Computed values

formula & symmetry & system & theory & calculated widest gap in the density of states around E$_{F}$ [eV] & calculated energy separation between the highest filled and lowest empty states [eV] \\
\hline
Pb3SSeTe & No. 156 & - & HSE06 & 0.944 & 0.944 \\
CaSr$_{2}$O$_{3}$ & P$\bar{3}$m1, no. 164 & substitutional Rb impurity at the Sr site (Rb$_\text{Sr}$), 1 in 8 & PBEsol & 3.260 & 0.000 \\